{"compound": "C15 PrPt2", "method": "r2SCAN", "real relative permittivity (n² − k²) at 633 nm": -0.55, "absorptive part ε2 of the complex permittivity for 633 nm light": 31}
{"compound": "Pt7Bi", "space_group": "Fm-3m", "method": "r2SCAN", "real relative permittivity (n² − k²) at 633 nm": -4.8, "absorptive part ε2 of the complex permittivity for 633 nm light": 22}
{"compound": "Rb2Au2Pb", "space_group": "C2/c", "method": "r2SCAN", "real relative permittivity (n² − k²) at 633 nm": 0.54, "absorptive part ε2 of the complex permittivity for 633 nm light": 13}
{"compound": "Nb3Ru4Ga", "space_group": "R-3m", "method": "r2SCAN", "real relative permittivity (n² − k²) at 633 nm": 16, "absorptive part ε2 of the complex permittivity for 633 nm light": 34}
{"compound": "YAgIn", "space_group": "P-6m2", "method": "r2SCAN", "real relative permittivity (n² − k²) at 633 nm": -3.8, "absorptive part ε2 of the complex permittivity for 633 nm light": 16}
{"compound": "HfPd5", "space_group": "Cmmm", "method": "r2SCAN", "real relative permittivity (n² − k²) at 633 nm": 7.7, "absorptive part ε2 of the complex permittivity for 633 nm light": 22}
{"compound": "Mo2N", "space_group": "Pbcn", "method": "r2SCAN", "real relative permittivity (n² − k²) at 633 nm": -1.0, "absorptive part ε2 of the complex permittivity for 633 nm light": 28}
{"compound": "La3Cu2Si3", "space_group": "Cmcm", "method": "r2SCAN", "real relative permittivity (n² − k²) at 633 nm": 2.5, "absorptive part ε2 of the complex permittivity for 633 nm light": 18}
{"compound": "Sc6CO3N2", "space_group": "C2/m", "method": "r2SCAN", "real relative permittivity (n² − k²) at 633 nm": -0.07, "absorptive part ε2 of the complex permittivity for 633 nm light": 0.99}
{"compound": "CaRuB4", "space_group": "Cmmm", "method": "r2SCAN", "real relative permittivity (n² − k²) at 633 nm": 8.1, "absorptive part ε2 of the complex permittivity for 633 nm light": 16}
{"compound": "HfV2Al4", "space_group": "I4/mmm", "method": "r2SCAN", "real relative permittivity (n² − k²) at 633 nm": 6.5, "absorptive part ε2 of the complex permittivity for 633 nm light": 24}
{"compound": "Y5PtIn2", "space_group": "Pbam", "method": "r2SCAN", "real relative permittivity (n² − k²) at 633 nm": -4.5, "absorptive part ε2 of the complex permittivity for 633 nm light": 17}
{"compound": "BaZnGa", "space_group": "P-1", "method": "r2SCAN", "real relative permittivity (n² − k²) at 633 nm": 5.3, "absorptive part ε2 of the complex permittivity for 633 nm light": 17}
{"compound": "Li6Au5Zn", "space_group": "C2/m", "method": "r2SCAN", "real relative permittivity (n² − k²) at 633 nm": -19, "absorptive part ε2 of the complex permittivity for 633 nm light": 9.0}
{"compound": "BaSr3Ni", "space_group": "Pm-3m", "method": "r2SCAN", "real relative permittivity (n² − k²) at 633 nm": -2.7, "absorptive part ε2 of the complex permittivity for 633 nm light": 9.1}
{"compound": "La3Rh7Ge2", "space_group": "R-3m", "method": "r2SCAN", "real relative permittivity (n² − k²) at 633 nm": -5.8, "absorptive part ε2 of the complex permittivity for 633 nm light": 25}